Co2Se2BrCl (Pmm2) by r²SCAN+rVV10 -> area-normalized exfoliation energy 18.3 meV Å⁻², exfoliation energy 49 meV atom⁻¹, monolayer density of states at the Fermi level 0.15 per eV per atom, energy overlap between the valence and conduction bands of a single layer 0.25 eV, vacuum level shift ΔE_vac across the layer 0.42 eV
AuAgBa4 (C2/c) by r²SCAN+rVV10 -> area-normalized exfoliation energy 38.1 meV Å⁻², exfoliation energy 200 meV atom⁻¹, monolayer density of states at the Fermi level 0.82 per eV per atom, monolayer work function 2.42 eV, monolayer thickness excluding van der Waals radii 6.87 Å